We ran Boltzmann equation in r2SCAN, with Mg's mass set to 112.4 on monoclinic Cd2Mg2Se3Te (space group C2, no. 5) (temperature: 300, mass of: Mg, mass: 112.4) and found that its coherence fraction κC/(κP + κC) at room temperature from r2SCAN BTE calculations with one element's mass modified is 2.00 %, its four-phonon contribution to the total scattering rate of heat-carrying phonons at room temperature with one element's mass modified (BTE, r2SCAN) is 16.0 %, its phonon MFP at 50% κL accumulation at room temperature from the r2SCAN BTE with the atomic mass of one element modified is 155.1 nm, its κph,a (300 K, r2SCAN BTE, modified mass for one atomic species) is 5.84 W m⁻¹ K⁻¹, its r2SCAN lattice thermal conductivity κ_lat in the b direction at room temperature from the Boltzmann transport equation with one element's mass altered is 5.82 W m⁻¹ K⁻¹ and its c-axis lattice thermal conductivity at room temperature from the Boltzmann transport equation in r2SCAN with the atomic mass of one element altered is 5.54 W m⁻¹ K⁻¹.